Within r2SCAN, a Rh substitutional on In (Rh(In)) in bixbyite In2O3 [Ia-3] (S6-symmetric In site, neutral) is found to have a nearest-neighbor Rh–O distance (6 O atoms) of 2.08 Å and a harmonic rhodium–oxygen stretch constant for the 6 closest oxygen atoms of 5.7 eV/Å².